First-principles data

Pt₆ScMg₈(0001) surface (space group No. 148), 10.8 Å thick layer by r²SCAN+SOC → density of states within about 0.2 eV of the Fermi level 0.442 states/eV per atom